substitutional Y on the Mo site in amorphous MoN, mean over sites
functional: r2SCAN meta-GGA
remark: not checked against measurements; a learned potential made the glass; the glass settled further at some sites; only 2 sites gave a value; sites were chosen for an easy hop of the host's atom
defect-pair binding energy with a neighbouring V_Mo (positive: attractive, negative: repulsive): 1.57 eV
excess activation energy of vacancy-mediated hopping over Mo's own (hop barrier difference less vacancy binding): -2.48 eV